hybrid DFT (HSE06) gives Pb3HgS4 (P4/mmm) (remark: doubtful: it includes the strain energy of another functional's geometry) a formation energy of -0.39 eV/atom.
vdW-DF-cx predicts that Nb5Te2 (I4/mmm, tetragonal) ((001) biaxial strain, ε_∥ = +2%, ε_⊥ = 0) has a DOS within ~0.2 eV of E_F of 0.872 states/eV per atom.